Computed values

When the (201) surface plane of yttrium zirconium nitride Y3ZrN4 in Cmmm is calculated with r2SCAN+rVV10, the vacuum work function is 1.9 eV.

We ran r2SCAN on the (131) surface of Hf3SnN in Cmcm and found that its vacuum work function is 3.9 eV.

We ran r2SCAN on a (111)-oriented trinickel silicide surface in Pm-3m (NSP calculation) and found that its vacuum work function is 5.1 eV.

We ran r2SCAN on the (310) surface plane of KAu4Sn2 intermetallic in I-4c2 and found that its vacuum work function is 3.8 eV.

We ran r2SCAN on the (40-1) surface plane of CaCu2Sn2 intermetallic in C2/m and found that its vacuum work function is 3.8 eV.

When the (10-1) surface plane of Li2Mg2Ag5 intermetallic in P-1 is calculated with r2SCAN, the vacuum work function is 3.6 eV.

We ran r2SCAN on the (11-28) surface plane of calcium gallium germanide CaGaGe in P63/mmc and found that its vacuum work function is 3.9 eV.

When the (100) surface plane of Mg3RhSn intermetallic in Cmcm is calculated with r2SCAN, the vacuum work function is 4.0 eV.

We ran r2SCAN+rVV10 on a (211)-oriented dizirconium silicide surface in I4/mcm and found that its vacuum work function is 4.1 eV.

We ran r2SCAN on the (013) surface plane of Y2Co2Al intermetallic in Immm and found that its vacuum work function is 3.5 eV.

We ran r2SCAN on the (301) surface plane of Ta4W5 intermetallic in I4/mmm and found that its vacuum work function is 4.8 eV.

We ran r2SCAN on the (203) surface plane of scandium tantalum nitride Sc2TaN3 in Pnma and found that its vacuum work function is 2.1 eV.

When the (310) surface plane of Zr4PdGa intermetallic in I422 is calculated with r2SCAN, the vacuum work function is 3.8 eV.

When the (10-17) surface plane of potassium vanadium telluride KV2Te3 in R-3m is calculated with r2SCAN+rVV10, the vacuum work function is 3.8 eV.

When the (10-4) surface of Zr6Co2N in P21/c (no spin) is calculated with r2SCAN, the vacuum work function is 4.0 eV.

We ran r2SCAN+rVV10 on the (100) surface plane of K2SnBi intermetallic in Pbcm and found that its vacuum work function is 1.5 eV.